Simulation summary

* Sc5Ru4In (space group P4/mmm), (110) surface, 9.1 Å film: r2SCAN+D3(BJ)-ATM E_surf 2.05 J m-2
* Pd₂Au₃CuSn₆ (space group P3̄m1, No. 164), (101̄0) slab, 7.2 Å film: r²SCAN electron work function 4.28 eV
* MgCd5Te6 (space group P2), neutral Mg interstitial, 24-atom cell, from the pure elements: MACE-MPA-0 (machine-learned potential) formation enthalpy 1.06 eV
* HfZr₂Fe₉ (space group R3̄m, No. 166): PBEsol+DMFT highest long-lived on-site d-electron moment in the paramagnetic (PM) phase 1.314 Bohr magnetons, max. d-shell μ_inst 2.150 Bohr magnetons, QP mass enhancement 2.598
* ZrS₂Br₂ (space group C2/m, No. 12): rVV10 formation energy per atom -1.42 eV atom⁻¹
* Sr4Sn2Bi5 (space group P-1), neutral Bi vacancy (site 3 of 3), 33-atom cell, from the pure elements: PET-OMat-S (machine-learned potential) (remark: doubtful: it relaxed to a cell whose proportions differ from the given one's by over 8%) formation enthalpy 0.58 eV
* Li₂RaSiS₄ (space group I4̄2m, No. 121), (1 0 0) slab, 13.2 Å film: r²SCAN VBM depth below vacuum 6.06 eV
* Zr5Ag (space group P4/mmm): LDA DOS near EF (about ±0.4 eV) 1.114 states/eV per atom
* WMoRhAl₅ (space group P4/mmm, No. 123), substitutional Si on the Al site (next to 6 Al, 2 Mo, 2 Rh and 2 W), 1 in 20: r2SCAN-L DOS near EF (about ±0.4 eV) 0.642 states/eV per atom
* VRuPtNi (space group Pmmm), Ti substituting for V, 1 in 8: r²SCAN cell parameter a 3.567 Å, b-axis lattice constant 3.725 Å, lattice constant c 3.923 Å, average bond length at the dopant site (12 nearest neighbors) 2.674 Å, volumetric strain based on volume per atom 0.467 %
* CaPt₂GeSi (space group P4/nmm, No. 129), (1 0 0) slab, 10.6 Å film: rev-vdW-DF2 DOS near EF (about ±0.2 eV) 0.399 states/eV per atom
* Ba₂LaNbO₆ (space group C2/m, No. 12), substitutional P on the O site (5-fold site), 1 in 24: r2SCAN+D3(BJ)-ATM total spin magnetic moment of the cell 1 Bohr magnetons, maximum site-projected spin moment 0.501 Bohr magnetons
* Ca₂SnSiO₆ (space group C2/m, No. 12): WC (remark: doubtful: the cell and its end members may not have kept one structure) CaSnO₃–CaSiO₃ mixing energy (Cmcm endmembers as reference) 46.96 meV atom⁻¹
* La₈AgCu₂ (space group C2/m, No. 12): N12 calculated energy gap 0.00 eV
* Mo₂Sn₂Se₇S (space group Pm, No. 6): rev-vdW-DF2 formation energy per atom -0.29 eV atom⁻¹
* Hf₃V₂S₁₀ (space group C2/m, No. 12), two-dimensional crystal, 2 layers: rVV10 cleavage energy 0.41 J m-2
* HfZr₂ (space group P6/mmm, No. 191), (101̄0) slab, 4.3 Å film: rMS-RPBEl DOS near EF (about ±0.2 eV) 1.732 states/eV per atom
* ordered Zr₀.₂₅Ti₀.₇₅Au (space group P4mm, No. 99): MVS DOS near EF (about ±0.4 eV) 0.514 states/eV per atom
* Ca2ScO3, (001) film, about 10 Å thick ({110} on the underlying cubic axes), with Mg for the outermost Ca: HSE12s DOS near EF (about ±0.2 eV) 0.230 states/eV per atom
* Co₆NiCu₅ (space group Pm, No. 6), substitutional Fe on the Co site (site 3 of 6), 1 in 12: r²SCAN cell parameter a 4.376 Å, b-axis lattice constant 4.084 Å, lattice constant c 7.507 Å, average bond length at the dopant site (12 nearest neighbors) 2.513 Å, volumetric strain based on volume per atom 0.544 %
* Ba₂ZnSi₃ (space group Fmmm, No. 69), neutral Ba vacancy (next to 8 Si and 4 Zn), 24-atom cell, from the pure elements: PBEsol formation enthalpy 2.63 eV
* AuCu I, substitutional Pt on the Au site, 1 in 16: PET-OMAD-S (machine-learned potential) substitution energy E_sub -0.27 eV
* LaCoGa₆ (space group P4/mmm, No. 123), neutral Ga antisite on the La site, 32-atom cell: r²SCAN DOS near EF (about ±0.4 eV) 0.455 states/eV per atom
* Zr₃Rh₂AuAl₃ (space group P6̄2m, No. 189), (101̄0) slab, 6.3 Å film: MS-B86bl DOS near EF (about ±0.2 eV) 0.812 states/eV per atom